Computed values

Within HISS, an unsaturated bond on a C atom bonded to three Si atoms, close to the interface of SiO₂ on the polar faces of 4H-SiC, model 3 (0.8 Å into the 4H-SiC from interface 2, the C face, (000-1), of 4H-SiC against SiO2, total charge 0, reaction: C• + H2 → C-H + H) (remark: one path at one site in one model; the same calculation in HSE06 missed its lab check) is found to have a forward barrier of 0.68 eV, a reverse barrier of 0.66 eV and a reaction energy (final less initial state) of 0.02 eV.